{"compound": "Ru(0001) (clean surface)", "system": "reaction Ru(tmm)(CO)3 → Ru(tmm)(CO)2* + CO* (Ru(tmm)(CO)3 = tricarbonyl(trimethylenemethane)ruthenium) at a full inhibitor layer of p-toluidine (bound by toluidine → C7H8N* + ½ H2; 1.9 per nm²), less one molecule per cell,, 1.57 nm² periodic slab model", "method": "r2SCAN+rVV10", "remark": "not checked against measurements; an unconfirmed saddle", "ΔETS (vs. separated reactants) [eV]": -3.42, "transition-state energy relative to the adsorbed state [eV]": 0.59, "shift of the transition-state energy by the inhibitor, inhibited less uninhibited surface, each at its best site [eV]": 0.51}